Computed values

Within r²SCAN+rVV10, the reaction GeCl4(g) → GeCl3* + Cl* (dissociative adsorption) at two top atoms that face each other across a trough (bare Si and bare Si) on hydrogen-passivated silicon (110) surface outside the reaction site (periodic surface cell, 1.25 nm²) is found to have a R(Ge-Si) in the transition-state geometry, new bond of 4.09 angstrom, a R(Cl-Si) in the transition-state geometry, new bond of 2.73 angstrom, a TS bond length of the Ge–Cl bond that is cleaved of 2.24 angstrom and a lower bound on the imaginary vibrational wavenumber of the transition state of 80 cm-1.